Computed values

When the diamond C(111):F surface (ε = −1.75%) is calculated with VASP (PBE), the grafting energy E_graft is 1.38 eV per site. When H on strained Si(111) (ε = +1%) is calculated with PBEsol, the grafting energy E_graft is 0.000 eV per site.